When Hf2SnGeO8 (P2/m) is calculated with SevenNet-0 (machine-learned potential) (remark: without LO-TO splitting), the maximum zone-center phonon frequency (no LO-TO splitting) is 757 1/cm.